[DFT-r2SCAN] diffusion of the pair of substitutional Al and a vacancy on Co sites along the Σ11 (113)[1-10] symmetric tilt grain boundary in fluorite CoSi2 (remark: not checked against measurements; the defect's lowest form includes an antisite, and might come apart): energy change on moving the defect from bulk CoSi₂ to the boundary (negative if energetically favourable) = -2.02 eV